First-principles data

Q: What does r2SCAN give for PbGaI₅ (space group P4/n)?
A: The volume is 44.8 Å³/atom.

Q: What does r2SCAN give for ScCuSi (space group Cmcm)?
A: The volume is 15.7 Å³/atom.